DFT results

Crystal & Symmetry & Functional & Remark & Excess enthalpy over a mechanical mixture of Pmc21 In$_2$NP and Pmc21 Al$_2$NP [meV/atom] \\
\hline
Al7InN4P4 & Cm & HSE06 hybrid DFT & doubtful: it includes the strain energy of another functional's geometry & 40.02 \\
Al$_5$In$_3$N$_4$P$_4$ & Cm, #8 & r2SCAN meta-GGA & doubtful: it includes the strain energy of another functional's geometry & 82.81 \\